Calculated properties

We ran GGA-PBEsol on AlFeMnW (F-43m) (+2% biaxial strain in (001), no Poisson relaxation) and found that its calculated band-gap energy is 0.0 eV.